Calculated properties

DFT-r2SCAN run on GdHf3Ti8O23F in P1 (remark: the magnetic order is undecided) finished: largest atomic magnetic moment = 6.84 μ_B, magnetisation μ0M = 0.19 T
r2SCAN+rVV10 run on PtSn2O6 in P4_2/mnm, No. 136 finished: density = 8.39 g/cm3, ΔE vs. competing phases = 13 meV per atom, cohesive energy = 4.86 eV atom⁻¹
DFT-r2SCAN run on InAlP2 in Pmc2_1, No. 26 finished: B0 = 79 GPa
DFT-r2SCAN run on Co2OsGe4Te2 in P2_1/c, No. 14, (3 0 -2)-oriented surface, NM calculation finished: γ_surf = 0.99 J m⁻²
DFT-r2SCAN run on Mn9Pt2B8 in Pbam, No. 55 finished: elastic shear modulus = 125 GPa, Young's modulus (Y) = 306 GPa
DFT-r2SCAN run on W6Al2C5 in P6_3/mmc, No. 194, neutral Al monovacancy (V_Al), Al-rich conditions finished: formation enthalpy = 2.76 eV
DFT-HSE06 run on SrPdTe in P2_13, No. 198 finished: calculated minimum vertical gap between the valence and conduction bands = 1.03 eV
r2SCAN+rVV10 run on TaPt2S4 in C2/m, No. 12 finished: density = 7.83 g/cm3, ΔE vs. competing phases = 266 meV per atom, cohesive energy = 5.26 eV atom⁻¹, D(EF) = 0.29 per eV per atom
DFT-r2SCAN run on Zn2Ge3O8 in P4_332, No. 212, (1 0 0)-oriented surface (remark: may be polar) finished: γ_surf = 1.76 J m⁻²
DD-RSH-CAM with spin-orbit coupling run on Tl3CaHgTa3O14 in R-3m, No. 166 finished: calculated bandgap difference (lowest direct − fundamental, DD-RSH-CAM) = 0.18 eV
r2SCAN+rVV10, against HSE06's band edges run on indium sesquiselenide in R3m, No. 160, H at an interstitial site (H_i) finished: defect formation energy of interstitial hydrogen in the +1 charge state for EF at the top of the valence band = 0.01 eV
DFT-HSE06 run on ThSi3N in P-3m1, No. 164 finished: calculated band-gap energy = 0.91 eV
DFT-r2SCAN run on MnNi2CdSb2 in I-42d, No. 122 finished: density = 7.99 g/cm3, ΔE vs. competing phases = 43 meV per atom, cohesive energy = 3.35 eV atom⁻¹, D(EF) = 0.42 per eV per atom
DFT-r2SCAN run on Sc2Os in I4/mmm, (001) surface finished: γ_surf = 0.82 J m⁻²
r2SCAN+rVV10 run on Cs2Mg2CdS4 in Ibam, No. 72 finished: net magnetic moment μ = 0.00 μB per atom
DFT-r2SCAN run on Cs6BaBi4Zr4O18 in P2/m, No. 10 finished: elastic shear modulus = 26 GPa, Young's modulus (Y) = 64 GPa
r2SCANh run on Ca23TiW7PoO48 in P-1, No. 2 finished: density = 5.25 g/cm3
HSE06+D3 run on Ba3CaAs2F2 in P-1 finished: calculated band-gap energy = 2.29 eV
DFT-r2SCAN run on Ag3TaTe4 in Pm finished: density = 7.23 g/cm3, ΔE vs. competing phases = 239 meV per atom, cohesive energy = 3.23 eV atom⁻¹, D(EF) = 0.18 per eV per atom
DFT-r2SCAN run on Fe6NiGaN in F-43m, No. 216 finished: largest atomic magnetic moment = 2.56 μ_B, magnetisation μ0M = 1.87 T, abs((N_↑ − N_↓)/(N_↑ + N_↓)) at EF = 66 %
r2SCAN+rVV10 run on zinc selenite in Pnma, No. 62 finished: formation enthalpy = -1.21 eV atom⁻¹; vs experiment: ZnSeO3 (phase not stated): formation enthalpy -155.9 kcal/mol (298 K)
DFT-r2SCAN run on HfNiPd2 in P6_3/mmc, No. 194 finished: density = 12.63 g/cm3, ΔE vs. competing phases = 47 meV per atom, cohesive energy = 5.51 eV atom⁻¹, D(EF) = 0.27 per eV per atom
r2SCAN+rVV10 run on Sn3SiSe4 in Pmc21 finished: density = 5.61 g/cm3, ΔE vs. competing phases = 103 meV per atom, cohesive energy = 3.58 eV atom⁻¹
r2SCAN+rVV10 run on NaAcTeSe in R3m, No. 160, neutral Se monovacancy (V_Se), Se-rich conditions finished: formation enthalpy = 5.06 eV